First-principles data

compound	symmetry	theory	reflectance at 589 nm [%]	refractive index at 589 nm	optical extinction coefficient at a wavelength of 589 nm	refractive index at 193 nm	optical extinction coefficient at a wavelength of 193 nm
WC	P213	r2SCAN meta-GGA	53.28	3.001	3.112	2.517	2.714